DFT results

Formula; Symmetry; System; Theory; Ionization potential (IP) [eV]
GaBr2; -; (001) film, approx. thickness 10 Å, I instead of the outermost Br; LDA; 6.5
CaAg2SiSe4(100) surface; I222, no. 23; 14.1-Å-thick slab; HISS; 5.9